Simulation summary

r2SCAN predicts that MgPd$_2$ (I4/mmm) has a mean Mg Bader volume of 5.3 Å^3 and a mean Pd Bader volume of 20.3 Å^3. r2SCAN+U predicts that Sr$_2$MnO$_3$F (P4/nmm) has a computed E$_g$ of 1.32 eV. r2SCAN+rVV10 gives La7GeBi2N2 (I4/mmm) a number of 2p electrons per nitrogen atom in filled states of 3.8 and a centre of gravity of the occupied N 2p states with respect to the Fermi energy of -3.44 eV. r2SCAN gives skutterudite YOs$_4$P$_{12}$ an Y-site V$_{zz}$ of 0.00 ×10²¹ V/m², a P-site V$_{zz}$ of -5.69 ×10²¹ V/m² and a η$_Q$(P) of 0.60.